Computed values

Q: What does r2SCAN+D3(BJ) give for Lu substituting for Ca in scheelite-type CaMoO4 (I41/a) (1 in 8)?
A: The net spin moment of the cell is 1 μB and the largest spin moment on one atom is 0.228 μB.

Q: What does HSE06 give for neutral xenon in an interstitial position in BaPbOsO6 (P312, No. 149) (27-atom host supercell)?
A: The computed widest gap near the Fermi level is 1.090 eV and the computed gap between filled and empty levels is 0.826 eV.

Task: estimate the r²SCAN result for neutral carbon in an interstitial position in Y2Co3Ge (R-3m, No. 166) (24-atom host supercell).
Answer: spin polarisation near the Fermi level -23.07 %, net spin moment of the cell 10.13 μB and largest spin moment on one atom 1.531 μB

Task: estimate the LDA result for Al substituting for Zn in Cd3ZnSe4 (P-43m) (1 in 4).
Answer: substitution energy 0.13 eV

Task: estimate the r²SCAN result for an arsenic atom occupying an antimony lattice site (site 3 of 7) in In2Ga2Al3Sb7 (P1, No. 1) (1/14 substitution).
Answer: lattice constant a 4.409 Å, lattice constant b 7.628 Å, lattice constant c 13.24 Å, mean distance from the doped site to its 4 nearest neighbours 2.560 Å and change in volume per atom -1.572 %

Q: What does PBEsol give for a selenium atom occupying a bromine lattice site (site 3 of 4) in Sc7CBr12 (R3, No. 146) (1/24 substitution)?
A: The density of states within about 0.4 eV of the Fermi level is 0.421 states/eV per atom.

Q: What does PBEsol give for Zr2GaC (R3m) (remark: without LO-TO splitting)?
A: The highest zone-center phonon frequency is 587 cm⁻¹.

Q: What does PBEsol+D3 give for RbLiH2Cl4 (I222, No. 23)?
A: The elastic Debye temperature is 207.6 K.

Task: estimate the RS-DDH result for tetragonal scheelite bismuth vanadium tetraoxide.
Answer: computed widest gap near the Fermi level 3.276 eV and computed gap between filled and empty levels 3.276 eV

Q: What does HSE06 give for a phosphorus atom occupying a silicon lattice site (site 2 of 3) in VSiC2 (P3m1, No. 156) (1/12 substitution) (remark: doubtful: it includes the strain energy of another functional's geometry)?
A: The substitution energy is 0.63 eV.

Q: What does PBEsol give for neutral palladium on the silicon site (next to 4 Co, 4 Pd and 1 Pt) in Co2PtPdSi2 (P4mm, No. 99) (24-atom host supercell)?
A: The density of states within about 0.4 eV of the Fermi level is 0.891 states/eV per atom, the spin polarisation near the Fermi level is -22.20 %, the net spin moment of the cell is 4.265 μB and the largest spin moment on one atom is 0.808 μB.

Q: What does r2SCAN+rVV10 give for a silver atom occupying an antimony lattice site in tetradymite-type Sb2SeTe2 (1/14 substitution) (remark: doubtful: it includes the strain energy of another functional's geometry)?
A: The substitution energy is 0.79 eV.

Q: What does r²SCAN give for CaCu2Si(11-20) (R-3m, No. 166) (film 6.1 angstroms in thickness)?
A: The mean distance to the nearest neighbour is 2.491 Å, the distance between the film's outermost nuclei is 4.278 Å and the shortest distance between two atoms is 2.363 Å.

Q: What does HSE06 give for Ge3SiC(010) (Cm, No. 8) (film 7.3 angstroms in thickness)?
A: The computed band gap is 0.72 eV.

Q: What does HISS give for KLiO(010) (Cmce, No. 64) (film 9.5 angstroms in thickness) (remark: doubtful: it includes the strain energy of another functional's geometry)?
A: The surface energy is 0.93 J/m².

Task: estimate the WC result for Ni2InGa2(0001) (P-3m1, No. 164) (film 9.7 angstroms in thickness) (remark: doubtful: it includes the strain energy of another functional's geometry).
Answer: surface energy 1.48 J/m²